Calculations on Sn2OBr2 [C2/m] with HSE06 yield a theoretical electronic band gap of 2.1 eV.
Calculations on KNa2SmI6 [R3] with r2SCAN+rVV10 (remark: 4f levels left out) yield a theoretical electronic band gap of 3.8 eV.
Calculations on orthorhombic Li$_{2}$PaO$_{3}$ [Cmmm, No. 65] with HSE06 yield a theoretical electronic band gap of 1.6 eV.
With HSE06, we obtain for monoclinic Cs$_{9}$Fe$_{2}$O$_{8}$ [C2/c, No. 15] a theoretical electronic band gap of 0.0 eV.
Calculations on monoclinic C$_{4}$H$_{17}$B$_{11}$ [P2$_{1}$/m, No. 11] with HSE06 yield a theoretical electronic band gap of 4.3 eV.
Calculations on Pb2O(CO3) [P212121] with HSE06 yield a theoretical electronic band gap of 4.5 eV.
With HSE06, we obtain for tetragonal CuHg$_{2}$GaTe$_{4}$ [I$\bar{4}$, No. 82] a theoretical electronic band gap of 0.6 eV.
Calculations on orthorhombic Ba$_{2}$SnTe$_{5}$ [Pnma, No. 62] with HSE06 yield a theoretical electronic band gap of 0.2 eV.
Calculations on Rb3TaTe4 [I-43m] with r2SCAN+rVV10 yield a theoretical electronic band gap of 1.6 eV.
Calculations on BiMoO4Br [C2/m] with HSE06 yield a theoretical electronic band gap of 3.7 eV.
With HSE06, we obtain for trigonal LiTlSrF$_{6}$ [P312, No. 149] a theoretical electronic band gap of 5.7 eV.
Calculations on Rb2FeSbF6 [I4/mmm] with r2SCAN+U yield a theoretical electronic band gap of 1.5 eV.
Calculations on monoclinic Ba$_{2}$Ta$_{6}$O$_{15}$(TeO$_{3}$)$_{2}$ [C2/m, No. 12] with HSE06 yield a theoretical electronic band gap of 4.4 eV.
Calculations on monoclinic RbNpO$_{4}$ [P2$_{1}$/c, No. 14] with HSE06 yield a theoretical electronic band gap of 3.2 eV.
Calculations on monoclinic TlMn$_{2}$InBr$_{8}$ [C2/m, No. 12] with r2SCAN+U+rVV10 yield a theoretical electronic band gap of 2.4 eV.
Calculations on tetragonal FrPbSn [P4/nmm, No. 129] with r²SCAN yield a theoretical electronic band gap of 0.0 eV.
Calculations on monoclinic Ca$_{4}$CmO(BO$_{3}$)$_{3}$ [Cm, No. 8] with HSE06 yield a theoretical electronic band gap of 5.6 eV.
With GW (G₀W₀@r2SCAN), we obtain for monoclinic barium carbide [C2/c, No. 15] a theoretical electronic band gap of 4.3 eV.
With HSE06, we obtain for trigonal SrAg$_{2}$Te$_{2}$ [P$\bar{3}$m1, No. 164] a theoretical electronic band gap of 1.8 eV.
With HSE06, we obtain for Ag5BiTe6 [C2/m] a theoretical electronic band gap of 0.0 eV.
With r2SCAN+rVV10, we obtain for tetragonal Cs$_{2}$AgCuBr$_{4}$Cl$_{2}$ [I4/mmm, No. 139] a theoretical electronic band gap of 0.0 eV.
With HSE06, we obtain for Dy3O4Br [Cmcm] (remark: 4f levels left out) a theoretical electronic band gap of 5.7 eV.
With HSE06, we obtain for triclinic C$_{26}$H$_{8}$F$_{2}$N$_{4}$S$_{4}$ [P$\bar{1}$, No. 2] a theoretical electronic band gap of 0.8 eV.
With HSE06, we obtain for In2Ta3Cl9 [C2/m] a theoretical electronic band gap of 1.7 eV.